Computed values

Formula	Symmetry	System	Theory	Remark	Result
beryllium and germanium co-doped zinc blende AlN, 4.17 at.% Be and 4.17 at.% Ge on the cation sublattice	-	stress-free, one quasi-random Al44Be2Ge2N48 cell	r2SCAN meta-GGA	not checked against measurements	energy relative to the wurtzite-type (B4) structure 52.5 meV per formula unit
rearranged form of fluorinated α-Al2O3(1-102), with terminal F and bridging F, after adsorbing 6.6 HF per nm²	-	reaction HF(g) → HF(surface, split or whole), 1.22 nm² cell	RPBE//r2SCAN+rVV10	not checked against measurements; a rebuilt layer, which a real surface needn't reach	avg. reaction energy, zero to current coverage -0.72 eV; average ΔE of reaction over the coverage range from 4.9 per nm² to the present coverage -0.44 eV
ruthenium(0001) carrying a quarter monolayer of oxygen in hcp hollows, (2×2)	-	band of the antisymmetric C-H stretch of CH3 bonded to Al and Ru (one mode per cell) at the reacting site after the step AlMe3 → AlMe2* + Me*, 1.0 nm² cell	rev-vdW-DF2	the product may have lower forms	bond length averaged over the stretching bonds 1.107 angstrom
gaseous GeCl3(Me-amd)	-	name: trichloro(N,N'-dimethylacetamidinato)germane	G0W0@ωB97X-D3(BJ)//ωB97X-D3(BJ)	-	binding energy of occupied level 1 counted down from the HOMO, degenerate levels counted once 9.1 eV; binding energy of occupied level 2 counted down from the HOMO, degenerate levels counted once 10.7 eV; binding energy of occupied level 3 counted down from the HOMO, degenerate levels counted once 10.7 eV; binding energy of occupied level 4 counted down from the HOMO, degenerate levels counted once 10.9 eV; binding energy of occupied level 5 counted down from the HOMO, degenerate levels counted once 11.3 eV; binding energy of occupied level 6 counted down from the HOMO, degenerate levels counted once 11.3 eV
the aqueous cleavage of the Hf-O bond of Hf(OH)3-OAl(OH)2(H2O) (a cluster model of doped or mixed HfO2) by F⁻	-	3 further explicit waters, etchant at 1 mol/L, a path on which the metal first binds the new group	r2SCAN-D4/SMD//B3LYP-D4	this method missed its lab check; the change with temperature is unreliable; the metal has fewer neighbors than in many solids, so may react far more easily than its film; the metal may hold too few waters; ωB97M-V's barriers on metals are below measured ones; forms with a further bridge, which can be much lower, were left out	log10 of the Eyring rate constant per bond (s⁻¹) at 80 °C and 1 M etchant 5.9
clean bixbyite Y2O3(111)	-	reaction Y* + SnCl4(g) → [1 Sn in Y's place, with 1 Cl adsorbed]* + YCl3(g) at a top Y atom (originally bonded to 5 O), 1.94 nm² cell	r2SCAN+rVV10	not checked against measurements	conversion energy ΔE_conv -0.70 eV
CdF2(111) surface	-	reaction CdI* + F* + HI(g) → CdI2* + HF(g) at a top Cd atom (originally bonded to 7 F), 1.50 nm² cell	r2SCAN+rVV10	not checked against measurements; a state may be metastable	energy change on ligand uptake -1.05 eV
amorphous InGaZnO4 with 6.9 OH per nm²	-	band of the Si-O stretch of O bonded to Ga and Si (mixed with the Si-O stretch of OH bonded to Si; one mode per cell) at the reacting site after the step O-Si(SiCl3)Cl2* + H2O → O-Si(SiCl3)Cl(OH)* + HCl (earlier: Si2Cl6 binds at O-H and loses Cl as HCl; SiCl3 = trichlorosilyl), 1.2 nm² cell	r2SCAN+rVV10	not checked against measurements; one small patch, and a learned potential made the glass; the product may have lower forms	infrared band strength per cell for out-of-plane polarisation 48 km/mol
otherwise H-passivated diamond(001)-2×1	-	reaction B(CH3)3(g) → B(CH3)2* + CH3* (dissociative adsorption) at the two atoms of one dimer (bare C and bare C), 1.01 nm² cell	r2SCAN+rVV10	this method missed its lab check on barriers	Ea (relative to the adsorbed state) 0.62 eV; transition-state energy relative to the separated reactants 0.24 eV; activation energy of the reverse reaction 2.57 eV; maximum uphill energy along the reaction pathway, from any state to any later one 0.62 eV
perovskite superlattice with BaTiO3 and BaZrO3 layered parallel to the (110) plane	-	2 and 2 cation planes in turn, stress-free, space group Pma2, pseudocubic axes a ≤ b, single domain at 0 K and fixed strain	DFT (PBEsol)	the same calculation in r2SCAN+rVV10 missed its lab check; the cell is polar, so this may be a frozen ferroelectric's response	average static dielectric constant 77.0; total (electronic + ionic) out-of-plane dielectric constant 89.8; total (electronic + ionic) dielectric constant along a 99.1; static dielectric constant along b 99.1; static relative permittivity along the c axis 32.8
pristine (110) face of NiAl	-	ordered monolayer of the thiol C12H10S (R-SH → RS* + ½ H2, R = biphenyl-4-yl), 3.46 molecules per nm², 2 per cell	optB88-vdW on rev-vdW-DF2 geometries	this kind of calculation missed its lab check; such changes were mostly too negative; noisy by about 0.05 eV	work function shift relative to the uncoated surface -1.15 eV
reaction SiI* + H* → HI* + Si* on Mo/Si-terminated tetragonal MoSi2(110)	-	-	harmonic transition-state theory on r2SCAN+rVV10//rev-vdW-DF2	the same calculation in rev-vdW-DF2 missed its lab check on barriers; no saddle was found on the path	log10 of the site-normalized forward rate constant in s⁻¹ at unit coverages, 200 °C -3.7; log10 of the site-normalized forward rate constant in s⁻¹ at unit coverages, 300 °C -0.6; log10 of the site-normalized forward rate constant in s⁻¹ at unit coverages, 400 °C 1.6; log10 of the reverse rate constant in s⁻¹ at 300 °C, per site at unit coverages 6.6
dissociation of adsorbed HCHO into HCO* and H* on Al-terminated Ni2Al3(10-11)	-	-	rev-vdW-DF2	not checked against measurements	energy of reaction with all species adsorbed separately -0.25 eV
a 3-atom In cluster on bare WC(0001), ending in W	-	lowest form found, unreacted with the surface	DFT (PBEsol)	the same calculation in r2SCAN+rVV10 missed its lab check	cluster binding energy per atom vs. separated adatoms on the surface (positive = bound) 0.37 eV; dissociation energy for loss of one atom as an isolated adatom 0.63 eV; average energy per atom needed to remove all atoms of the cluster from the surface to vacuum as free atoms 3.32 eV
amorphous In-Zn oxide (In:Zn = 5:1)	-	O atom (neighbours In at 2.11 Å (which has 5 O), In at 2.13 Å (6 O), In at 2.30 Å (5 O), In at 2.38 Å (6 O); 1.7 Å from the defect) at an O vacancy (charge +2; the missing O was bonded to 3 In; nearest metals In at 2.0 Å, In at 2.3 Å, In at 2.7 Å, In at 3.2 Å and In at 3.3 Å)	r2SCAN with half a core hole	such values missed their lab check; a learned potential made the glass	ΔE_onset (O K-edge XAS, relative to the same atom without the defect) -0.11 eV; change in oxygen K-edge X-ray absorption centroid energy from that of the same atom without the defect -0.86 eV
amorphous ternary oxide containing gallium and zinc in a mole ratio of 5 to 1	-	O atom (bonded to 3 Ga at 1.82 to 2.07 Å), defect-free, quenched sample 4	HSE06 on r2SCAN geometries	such values missed their lab check; a learned potential made the glass	C_Q (e²qQ/h) of ¹⁷O 5.87 MHz
am-In2O3	-	In atom (bonded to 6 O and 1 H; to 6 O without the defect; 2.23 Å from the defect) at interstitial H (charge -1; as H on metal; nearest metals In at 1.7 Å, In at 2.2 Å, In at 2.6 Å, In at 2.8 Å and In at 2.9 Å)	r2SCAN meta-GGA	not checked against measurements; a learned potential made the glass; usually not the lowest form at this charge; without the cell's charged background, about 0.2 eV higher per unit of positive charge; with the core hole its sign may differ	initial-state contribution to the In 1s binding energy shift from the average over In atoms in the defect-free film 0.17 eV; initial-state ΔBE(In 1s) vs. the same atom without the defect 0.10 eV
α-cristobalite SiO2(101) with 2.4 OSiMe3 and 2.4 OH per nm²	-	C atom (in a molecule with no bond to the surface; bonded to 2 O and C) of intact adsorbed CF3COOH, coverage 0.61 per nm²	r2SCAN ΔSCF on r2SCAN+rVV10 geometries	not checked against measurements; one of several forms of this termination; at best metastable, as a reacted form is lower	initial-state C 1s binding energy shift with respect to C bound to 2 O and another C in gaseous CF3COOH -0.25 eV
the reaction Si3H8* → SiH3SiH2* + SiH3* on Ni/Si-terminated NiSi(111) precovered with 1.9 (EtCp) per nm²	-	1.54 nm² cell	rev-vdW-DF2	the barrier may be too high, as the path starts above the reactants' lowest state; the saddle has no imaginary mode on a rigid slab; an earlier saddle may be higher	breaking Si–Si bond length in the transition state 3.15 angstrom; transition-state net Bader charge of the adsorbate -0.55 e; ZPVE correction to the forward barrier height 0.00 eV
a-InGaZnO (In:Ga:Zn = 4:1:1)	-	O atom (bonded to 4 In at 2.10 to 2.25 Å), defect-free, quenched sample 7	HSE06 on r2SCAN geometries	such values missed their lab check; a learned potential made the glass	C_Q (e²qQ/h) of ¹⁷O -2.38 MHz
vapor-phase conversion of RuF5 and CH3 into RuF4 and CH3F by an abstraction mechanism	-	-	PBE0-D3(BJ)//ωB97X-D3(BJ)	the same calculation in ωB97M-V missed its lab check on transition metals' reaction enthalpies	ΔH_rxn at 298 K -208.3 kJ mol⁻¹
Ti2AlC	P63/mmc	Au on Ti's site	optB86b-vdW on r2SCAN geometries	not checked against measurements	dissolution energy of Au with elemental bulk Au and Ti as reference states 3.04 eV
polar orthorhombic (Pca21) HfO2 with Y on 6.25% of the cation sites and compensating vacancies on 1.56% of the O sites	-	(001) film at +2% biaxial strain, one quasi-random Hf30Y2O63 cell, uniform polarization reversal through the tetragonal structure	r2SCAN+rVV10	the tetragonal structure is no minimum here, so the path may pass by others	transition-state volume per cation 34.63 Å3; theoretical band gap Eg (at the transition state) 4.3 eV
monoclinic HfO2	P21/c	Ba on Hf's site next to F on O's site, charge -1, on the O site with 3 Hf at 2.04 to 2.14 Å	r2SCAN meta-GGA	such values missed their lab check	O 1s binding energy shift relative to defect-free bulk in the initial-state approximation (single atom 2.3 Å from the defect centre) -0.51 eV; O 1s binding energy shift relative to defect-free bulk in the initial-state approximation (single atom 2.5 Å from the defect centre) -0.71 eV; O 1s binding energy shift relative to defect-free bulk in the initial-state approximation (single atom 2.6 Å from the defect centre) -0.67 eV; O 1s binding energy shift relative to defect-free bulk in the initial-state approximation (single atom 2.8 Å from the defect centre) -0.68 eV; O 1s binding energy shift relative to defect-free bulk in the initial-state approximation (single atom 3.0 Å from the defect centre) -0.05 eV; O 1s binding energy shift relative to defect-free bulk in the initial-state approximation (single atom 3.2 Å from the defect centre) -0.60 eV
amorphous In-Ga-Zn oxide (In:Ga:Zn = 4:2:3)	-	O atom (bonded to 1 In, 1 Ga and 1 Zn; 3.28 Å from the defect) at an O vacancy holding one H (charge -1; as H on metal; the missing O was bonded to 1 In, 1 Ga and 2 Zn; nearest metals Ga at 1.7 Å, Zn at 1.9 Å, Zn at 1.9 Å, In at 2.6 Å and Ga at 3.2 Å)	HSE06 on r2SCAN geometries	such values missed their lab check; a learned potential made the glass; metals trap two of the electrons, and in HSE06 such forms are almost never as stable as charge +1	C_Q (e²qQ/h) of ¹⁷O 6.26 MHz
a-InGaZnO (In:Ga:Zn = 3:2:1)	-	Ga atom (neighbours O at 1.87, 1.90, 1.93, 1.97 and 1.98 Å; nearest metal In at 2.98 Å; 2.38 Å from the defect) at interstitial H (charge +1; as a hydroxyl; nearest metals Ga at 2.4 Å, In at 2.6 Å, Ga at 2.7 Å, Ga at 3.1 Å and Ga at 3.2 Å)	r2SCAN meta-GGA	not checked against measurements; a learned potential made the glass; includes a lasting rearrangement of the glass; without the cell's charged background, about 0.2 eV higher per unit of positive charge; with the core hole its sign may differ	initial-state contribution to the Ga 1s binding energy shift from the average over Ga atoms in the defect-free film -0.13 eV; initial-state ΔBE(Ga 1s) vs. the same atom without the defect 0.35 eV
amorphous In-Ga-Zn oxide (In:Ga:Zn = 1:3:6)	-	O atom (bonded to 4 Zn; 2.93 Å from the defect) at an O vacancy with one H 2.9 Å away (charge -1; as H on metal; the missing O was bonded to 1 Ga and 2 Zn; the metals nearest to the vacant site are Ga at 1.5 Å, Zn at 1.7 Å, Zn at 1.8 Å, Zn at 2.7 Å and Ga at 3.3 Å)	LAK on r2SCAN geometries	such values missed their lab check; a learned potential made the glass; metals trap two of the electrons, and in HSE06 such forms are almost never as stable as charge +1	C_Q (e²qQ/h) of ¹⁷O 2.24 MHz
4H-SiC(000-1)–H (one H per topmost C) after I substitution at 12.2 sites per nm²	-	reaction H(surface) + 1/2 I2(g) → I(surface) + 1/2 H2(g), 0.98 nm² cell	HSE06//r2SCAN+rVV10	r2SCAN+rVV10 missed its lab check on metals; a rebuilt layer, which a real surface needn't reach; on the hexagonally stacked one of this polytype's two terraces	avg. reaction energy, zero to current coverage 1.98 eV
a-SiO2 between two TiN(001) contacts (1.7 extra O/nm²)	-	Ti atom (bonded to 5 N at 2.02 to 2.14 Å and 1 H at 2.08 Å; bonded to the added H; in the electrode's outer plane) at H on O's site (2.0 Å into the amorphous SiO2 from the electrode's outer plane) in a stack	r2SCAN ΔSCF	atoms' shifts narrowly missed their lab check; one small model of the interface	XPS binding-energy shift of Ti 2p from the same atom's defect-free value 0.07 eV
monoclinic ZrO2	P21/c	C on O's site, on the O site with 3 Zr neighbours at a mean 2.09 Å, net spin 2 μB at charge +2 and 1 μB at charge +1, in a metastable form at charge +1	HSE06 hybrid DFT	one charge is never the lowest (negative U); the spin is unsure; such energies were too low in their lab check	vertical transition energy for radiative electron capture, initial charge state +2 1.23 eV; E_opt (vertical), electron photoionization to the conduction band from charge +1 3.32 eV
thermal ALD of Ti5Si3 on Si/Ti-terminated Ti5Si3(0001) from Ti(CH3CH(CH3)O)4, then SiH3N(CH3)2	-	doses: 10 Pa for 2 s then 100 Pa for 10 s, with 5 s purges	a mean-field microkinetic model on optB88-vdW//rev-vdW-DF2 (worse than guessing on published processes)	this model missed its lab check; the model has no sink for the precursor's carbon, so any that stays limits growth; no growth of Ti5Si3, with solid SiO2 favoured; that may be false, as this functional puts deposition too far uphill	net growth per cycle of silicon at a deposition temperature of 200 °C 0.055 atoms/nm²; net growth per cycle of titanium at a deposition temperature of 200 °C 0.00 atoms/nm²
gaseous PClBr2	-	name: dibromochlorophosphine	G0W0@ωB97X-D3(BJ)//ωB97X-D3(BJ)	not checked against measurements	binding energy of occupied level 11 counted down from the HOMO, degenerate levels counted once 24.9 eV; binding energy of occupied level 12 counted down from the HOMO, degenerate levels counted once 26.8 eV